First-principles data

cubic CsRbMnHgF6 (space group F-43m) was studied in GGA-PBEsol (remark: doubtful: the cell and its end members may not have kept one structure), where its ΔE_mix vs. Fm-3m Rb2MnHgF6 and Fm-3m Cs2MnHgF6 equals 0.984 meV atom⁻¹.